Formula; Symmetry; Case; Functional; Remark; Result
Ba2ScO3F; P4/nmm; -; HSE06; -; "lattice parameter a 4.133 Å; c-axis length 13.70 Å; ρ 5.487 g/cc; average distance from each atom to its closest neighbor 2.288 Å; minimum first-shell distance around O 1.990 Å; distance from oxygen to the furthest atom in its first coordination sphere 2.088 Å"
ScZn3InO6; R3m; -; LDA; doubtful: it includes the strain energy of another functional's geometry; ΔE_f -2.17 eV/atom
Lu4PAsBiSb; P2/m; -; PBEsol; -; volume per atom 24.2 A^3/atom
Ga4Pb; I4/m; on the lattice of Al4Pb; PBEsol; without LO-TO splitting; highest optical phonon frequency at Γ 146 1/cm
SnGe; Pmna; -1% uniaxial strain along [010]; r2SCAN; -; "mean density of states in a window of roughly ±0.2 eV centred on E_F 0.069 states/eV per atom; energy relative to the unstrained structure 0.806 meV atom⁻¹; stress along the uniaxial loading direction (positive for tension) -0.946 GPa"
CaZn3Al4; P4/mmm; -; r2SCAN; -; electron-phonon resistivity at 300 K 10.3 μΩ·cm
KAlSe2; C2; -; WC; -; ΔE_f -1.16 eV/atom
InB3As2SbP; Pm; -; PBEsol; -; compression modulus 71 GPa
cubic ReO3; Pm-3m; +1% uniaxial strain along [111]; HSE06; -; "mean density of states in a window of roughly ±0.2 eV centred on E_F 0.174 states/eV per atom; average v_F 10.83 10⁵ m/s"
WVS3Se; P3m1; +1.5% biaxial strain in the (0001) plane; MS2; -; net magnetic moment μ 0.17 μB per atom
TiCu5; F-43m; -; EAM (force field); -; "polycrystalline longitudinal sound velocity 4.707 km s⁻¹; polycrystalline transverse sound velocity 2.498 km s⁻¹; Debye temperature from elastic wave velocities 352.3 K"
WMnCrAl; F-43m; -; HSE06; doubtful; ΔE_f 0.15 eV/atom
CaAuB; P-6m2; -; r2SCAN+rVV10; -; volume per atom 18.0 A^3/atom
SnSb4Se7; P-3m1; -; HISS; -; theoretical band gap 0.41 eV
CsNaMg2As2; P4mm; -; HSE06; -; compression modulus 21 GPa
CrB2; R-3m; on the lattice of MoB2; HSE06; without LO-TO splitting; highest optical phonon frequency at Γ 890 1/cm
V4Ga2CN; P-3m1; -; PET-MAD-S 1.6 (machine-learned potential); -; ΔE_f -0.75 eV/atom
Ga3Al2N4P; Cm; -2% biaxial strain in the (010) plane; HSE06; -; volume per atom 12.0 A^3/atom
ScRh3B2; P6/mmm; -; HISS; -; theoretical band gap 0.00 eV
KGaSnSeS3; P1; -; SevenNet-l3i5 (machine-learned potential); without LO-TO splitting; highest optical phonon frequency at Γ 337 1/cm
KNa2Au3SbP; R3m; -; SOGGA; without LO-TO splitting; highest optical phonon frequency at Γ 334 1/cm
AuInSTe; Cc; -; MACE-MPA-0 (machine-learned potential); without LO-TO splitting; highest optical phonon frequency at Γ 338 1/cm
ScAg2InO4; P-3m1; -; HSE06; -; theoretical band gap 2.20 eV
NiAs-type AlAs; P63/mmc; +2% uniaxial strain along [0001], other dimensions held; LDA; -; lowest zone-center optical phonon frequency (negative if imaginary) 149.8 1/cm